Simulation summary

a-Ga-Zn-O (cation ratio Ga:Zn = 2:1), O atom (bonded to 2 Ga and 1 Zn; 2.78 Å from the defect) at an O vacancy holding two H (charge +2; as one H on metal and a hydroxyl; the missing O was bonded to 2 Ga and 1 Zn; nearest metals Zn at 1.7 Å, Ga at 1.8 Å, Ga at 3.1 Å, Ga at 3.3 Å and Ga at 3.3 Å) by DFT-r2SCAN (remark: such values missed their lab check; a learned potential made the glass; includes a lasting rearrangement of the glass) → nuclear quadrupole coupling constant C_Q of ¹⁷O 5.85 MHz, η_Q 0.23
subsurface interstitial Cl under the Si-terminated PtSi(011) surface, axes b < a < c, 1.3 Cl atoms/nm², most stable site 2.37 to 4.73 Å deep by r2SCAN+rVV10 on rescaled rev-vdW-DF2 geometries (remark: the same calculation in rev-vdW-DF2 missed its lab check on pure metals; metastable, as a structure with a displaced host atom lies lower) → ΔE_abs = E(host + Cl) + ½ E(H2, gas) − E(host) − E(HCl, gas) 5.43 eV, ΔE relative to on-surface Cl 7.14 eV
clean (100) facet of the cubic polymorph of TaN (distorted structure), C atom (bonded to 3 H and Al) of intact adsorbed AlMe2(OiPr), θ = 0.65 nm⁻² by r2SCAN ΔSCF on r2SCAN+rVV10 geometries (remark: not checked against measurements; the thin slab distorts; the surface is metastable, as it has a lower form; the slab is probably too thin, so it may be 0.4 eV off) → initial-state part of the C 1s shift (relative to C bonded to 3 H and Al in gaseous AlMe2(OiPr), after adding the adsorbate-free surface's work function) 0.05 eV
tantalum arsenide (TaAs) in No. 109, freestanding 0.59-nm-thick (001)-oriented thin film, asymmetric slab of 4 atomic layers, ordered O adlayer (8.4 atoms/nm²) on the Ta-terminated top surface by PBEsol + non-self-consistent spin-orbit coupling on rescaled r2SCAN geometries → DOS(E_F) normalised by the number of atoms in the conductor 0.377 states/(eV atom)
amorphous In-Zn oxide (In:Zn = 1:2), Zn atom (with a share of the trapped electrons; neighbours O at 1.96, 1.99 and 2.02 Å; nearest metal Zn at 2.49 Å; 4.01 Å from the defect) at interstitial H (charge -1; as a hydroxyl; nearest metals Zn at 2.5 Å, Zn at 2.6 Å, Zn at 2.6 Å, In at 2.7 Å and In at 2.7 Å) by DFT-r2SCAN (remark: not checked against measurements; a learned potential made the glass; it may ionize in a larger cell; metals trap two of the electrons, and in HSE06 such forms are almost never as stable as charge +1; includes a lasting rearrangement of the glass; without the cell's charged background, about 0.2 eV higher per unit of positive charge; with the core hole its sign may differ) → Zn 1s binding energy shift in the initial-state approximation, relative to the Zn mean in the pristine film 0.71 eV, initial-state zinc 1s core-electron binding energy minus that of the same atom without the defect 0.56 eV
zinc blende GaAs in No. 216, vacancy–Sn complex (VGa–SnGa), charge 0, spin 1, about Cs symmetry, nucleus: As with 4 Ga at 2.45 to 2.48 Å, 6.84 Å from the atom with the most spin, mean of 2 alike by DD-PBE0 on HSE06 geometries (remark: probably depends on the cell's size; the isotropic part lacks core polarization) → ⁷⁵As isotropic hyperfine coupling constant a_iso 4.50 MHz, ⁷⁵As anisotropic hyperfine constant b (A∥ = a + 2b) 8.35 MHz
metal-ferroelectric-metal stack of (001)-oriented Pca2_1 Hf0.5Zr0.5O2 and Si-terminated CoSi2(001) at zero bias, 8 cation planes thick, ordered alloy, fluorite-type CoSi2 strained to fit the film, abrupt single-domain model, polarization counted from cubic fluorite, with 1/2 O removed and 1/2 F added for each outermost cation at its top interface, polarized toward the top interface, at the interface that the polarization points toward by r2SCAN+rVV10 (remark: not checked against measurements; the electrode is strained by up to 5.1%) → number of contacts per unit area between film Zr and electrode Si atoms 15.1 per nm², closest Zr(film)···Si(electrode) contact 2.89 Å, average length of interfacial contacts between Zr atoms of the film and Si atoms of the electrode 2.95 Å
C-doped AlAs (F-43m, 6.25% of Al sites substituted, 1.4×10²¹ cm⁻³), periodic dopants in the neutral charge state, lattice vectors of the r2SCAN-relaxed undoped host, spin-orbit effects omitted by DFT-r2SCAN (remark: not checked against measurements) → theoretical VBM-referenced mean energy of the in-gap impurity band (IB) for minority spin 1.40 eV, theoretical minimum energy E_min of the impurity-derived minority-spin gap states (vs. VBM) 1.07 eV, theoretical in-gap impurity band (IB) upper edge for minority spin (VBM = 0) 1.52 eV, degree of filling of the minority-spin dopant band in the forbidden gap 15 %, C site-projected character of the minority-spin impurity band (IB) within the bandgap 23 %, degree of localisation of the minority-spin in-gap impurity band on the atoms neighbouring C 40 %
wurtzite AlN in No. 186, Hf–Ge complex (HfAl–GeAl), charge -2, atom: Hf with 4 N at 2.01 to 2.29 Å and 1 Ge at 2.47 Å, part of the defect by PBEsol ΔSCF on r2SCAN geometries (remark: such values missed their lab check, which had only other elements; the frozen core may make Hf's shifts 10 to 20% too large) → Hf 4f core-level shift with respect to Hf_Al in the +1 charge state -3.24 eV
hydroxylated rutile SnO2(110) with 4.7 terminal and 4.7 bridging OH per nm², Si atom (in Cl5Si2; bonded to 3 Cl and Si) of the adsorbed product of the step O-H* + Si2Cl6 → O-Si(SiCl3)Cl2* + HCl (SiCl3 = trichlorosilyl), θ = 0.78 nm⁻² by r2SCAN ΔSCF on r2SCAN+rVV10 geometries (remark: not checked against measurements; the product may have lower forms) → Si 2p3/2 BE shift (reference: Si attached to Si and 3 Cl in Si2Cl6 vapor) -1.23 eV, initial-state Si 2p3/2 binding energy shift with respect to Si bound to 3 Cl and another Si in gaseous Si2Cl6 -0.43 eV, Si 2p3/2 final-state shift vs. Si with 3 Cl and one Si as nearest neighbors in Si2Cl6 vapor -0.80 eV
CuAl2 intermetallic in No. 140, freestanding 3.11-nm-thick (110)-oriented thin film, 29-layer slab, Al-terminated on both sides, outermost Al–Al interlayer spacing 1.35 Å before relaxation, ordered H adlayer on the top surface at 4.9 atoms/nm², transport along [001] at 300 K by PBEsol on rescaled r2SCAN geometries (remark: not checked against measurements) → ballistic conductance per unit width 29.8 G₀/nm, ballistic Landauer conductance per cross-sectional area G/A 0.741 ×10¹⁵ S/m², Sharvin conductance per unit area relative to the bulk value 0.648, electrical conductivity normalized to the bulk value for the same constant relaxation time 0.527, ballistic conductance normalized to the clean-film value in the same crystallographic direction 0.818
amorphous Al2O3 film on a β-Ga2O3(-201) substrate, O atom (bonded to 1 Al at 1.78 Å and 2 Ga at 1.85 to 2.02 Å; 1.9 Å from the defect's centre; 0.7 Å into the amorphous Al2O3 from the interface) at an O vacancy (charge +2; 0.8 Å into the β-Ga2O3 from the interface) in a stack by HSE06 ΔSCF (remark: atoms' shifts narrowly missed their lab check; one small model of the interface; the glass has partly ordered; includes a wider rearrangement of the stack) → change in the same atom's O 1s binding energy on introducing the defect 0.62 eV
m-ZrO2 (001) slab in vacuum (P21/c, 6 cation layers), 2×1 lateral cell (54 Å²), no adsorbates, 1 substitutional Si at Zr sites, dopants in the film centre by one-shot HSE06 on r2SCAN+rVV10 orbitals and geometries (remark: not checked against measurements; the doped film is only metastable; the k-mesh can miss a band edge) → energy from the valence band maximum to the vacuum level (average of both surfaces) 8.89 eV, mean electron affinity of the two faces 3.38 eV, theoretical electronic band gap (counting any surface states) 5.51 eV
Co in No. 225, under (111)[-1-12] shear, all other stress components relaxed by DFT-r2SCAN → true shear stress at a shear strain of 1.4% 1.08 GPa, true shear stress at a shear strain of 3.5% 2.93 GPa, true shear stress at a shear strain of 7% 6.19 GPa, true shear stress at a shear strain of 10.5% 9.54 GPa, true shear stress at a shear strain of 14% 12.7 GPa
reconstructed hydroxylated tetragonal SrTiO3(001), SrO-terminated, with OH bridging two Sr and lattice OH, after replacing 6.6 OH per nm² by Cl, reaction OH(surface) + 1/2 Cl2(g) → Cl(surface) + 1/2 O2(g) + 1/2 H2(g), cell area 1.21 nm² by RPBE//r2SCAN+rVV10 (remark: not checked against measurements; a rebuilt layer, which a real surface needn't reach) → average ΔE of reaction over the coverage range from zero to the present coverage 0.68 eV
reaction NiCl2* + SiCl3* → NiCl* + SiCl4* on Ni/Si-terminated NiSi(010) (axes b < a < c) by optB88-vdW//rev-vdW-DF2 (remark: this method puts whole depositions too far uphill) → reaction energy at infinite separation of the adsorbed species 0.64 eV
NH3-promoted aqueous-phase hydrolysis of the Si-Ge linkage in the Si(OH)3-GeH3 cluster representing SiGe, 3 extra explicit H2O, [etchant] = 1 M, associative alternative to the lowest pathway found by r2SCAN-D4/SMD//B3LYP-D4 (remark: this method missed its lab check; ωB97M-V's barriers for Ge and SiGe are far above those from measured etch rates) → overall free-energy barrier ΔG‡ (25 °C, largest climb from the reactants or any earlier minimum) 51.8 kJ/mol
TiI adsorbed on Al-terminated γ-TiAl(110) precovered with 17.5 Al per nm², A = 1.37 nm² by r2SCAN+rVV10//rev-vdW-DF2 (remark: the same calculation in rev-vdW-DF2 missed its lab check on clean surfaces; the energy of spin polarization is rev-vdW-DF2's; the slab's lower magnetic state isn't used) → ΔΔE_ads vs. clean surface (positive = weaker binding) 0.02 eV
wet-etch reaction in which liquid water breaks the Si-Si bond of silicon modeled as a Si(OH)3-SiH(SiH3)2 cluster, model with 3 extra explicit waters, reacting associatively in pure water by LC-ωPBE-D3(BJ)/SMD//B3LYP-D4 (remark: this method missed its lab check) → complexation free energy at 25 °C (reactant complex minus separated reactants) 10.6 kJ/mol, G(first intermediate, adduct) − G(separated reactants) at 25 °C 52.4 kJ/mol, G(TS2) − G(separated reactants) for Si–Si cleavage with H transfer at 25 °C 98.4 kJ/mol, ΔG(IM2) relative to isolated reactants (bond cleaved, new group on central atom, T = 25 °C) 63.4 kJ/mol, G(product complex) − G(separated reactants) at 25 °C -71.8 kJ/mol
SiO2/Si(001) stack, Si dangling bond (backed by three Si, a model of the Pb1 centre) with added S (charge 0; spin moment 1 μB; 0.3 Å into the Si from the interface; nearest its centre are Si at 1.0 Å, S at 1.0 Å and Si at 2.2 Å) in a stack by PBEsol on HSE06 geometries (remark: atoms' shifts narrowly missed their lab check; one small model of the interface) → defect-induced initial-state Si 2p core-level shift for one atom 3.5 Å from the defect center -0.01 eV, defect-induced initial-state O 1s core-level shift for one atom 3.7 Å from the defect center 0.08 eV, defect-induced chemical shift of the oxygen 1s binding energy (initial state, one atom, lower-valued of 2 environments at 3.8 Å from the defect centre) -0.12 eV, defect-induced initial-state O 1s binding-energy shift for one atom 3.8 Å from the defect center (higher-valued of 2 site types at that distance) 0.03 eV, defect-induced initial-state O 1s binding-energy shift averaged over 2 atoms 3.9 Å from the defect center (lower-valued of 2 site types at that distance) -0.03 eV, defect-induced initial-state O 1s binding-energy shift for one atom 3.9 Å from the defect center (higher-valued of 2 site types at that distance) 0.06 eV
zinc indium gallium oxide (ZnInGaO4) in No. 160, Be substitutional on Zn (BeZn), ordered approximant, 1×10²⁶ neutral defects/m³ by r2SCAN + T-matrix and Boltzmann transport (remark: this method missed its lab check; the real, disordered material conducts heat much less well) → average phonon-defect relaxation rate 1/τ at 1.5 THz, mass mismatch only 0.34 ns⁻¹, average phonon-defect relaxation rate 1/τ at 3 THz, mass mismatch only 10 ns⁻¹
alpha-Ge, N–C complex (NGe–CGe), total spin moment of 1 μB in the -2 charge state and 0 μB in the -3 charge state by DFT-r2SCAN (remark: it has rearranged away from the named sites; one charge is never the lowest (negative U); depends on the cell's size; one charge would lose its carrier to a band) → ΔQ (-2/-3) 1.98 amu^½ Å, max. atomic displacement, -2/-3 0.09 Å
reactant complex of the gas-phase oxidative addition RhCp + SiHCl3 → RhH(SiCl3)Cp, on the triplet surface by ωB97M-V//ωB97X-D3(BJ) (remark: not checked against measurements) → enthalpy minus the summed enthalpies of the isolated reactants, all at 298 K -57.6 kJ/mol
NiCl2(10-14) with a single extra NiCl2 formula unit, added Ni atom (originally bonded to 4 Cl) carrying 1 en (en = ethylenediamine), cell area 1.44 nm² by r2SCAN+rVV10 → Bader partial charge on the nickel atom 1.11 e, Σq_Bader over the ligands 0.27 e, outward relaxation of the Ni atom 0.63 Å, minimum Ni-surface bond length 2.29 Å, number of surface atoms still bonded to the Ni atom 3